Computed values

The reaction AsH3(g) → AsH2* + H* (dissociative adsorption) at the two atoms of one dimer (bare Si and bare Si) on clean Si(001)-2×1 having a lone germanium atom in the subsurface position just under the site (2.36 nm² simulation cell) was studied in r2SCAN+rVV10, where its formed As-Si bond length in the final state (FS) equals 2.38 Å and its formed H-Si bond length in the final state (FS) equals 1.49 Å. The reaction AsH3(g) → AsH2* + H* (dissociative adsorption; AsH2 goes to the Si atom and H to the P atom) at the two atoms of one dimer (bare Si and bare P) on clean Si(001)-2x1 (2.36 nm² simulation cell) was studied in r2SCAN+rVV10, where its formed As-Si bond length in the final state (FS) equals 2.38 Å and its formed H-P bond length in the final state (FS) equals 1.42 Å. Within r2SCAN+rVV10, the reaction AsH3(g) → AsH2* + H* (dissociative adsorption) at two neighbouring rebonded atoms at a step's foot (bare Si and bare Si) on clean Si(001)-2×1 with rebonded SB steps (4.73 nm² cell) (remark: a structure isn't fully relaxed; the steps were kept buckled, though a level form with spins is lower in some methods) is found to have a formed As-Si bond length in the final state (FS) of 2.38 Å and a formed H-Si bond length in the final state (FS) of 1.49 Å.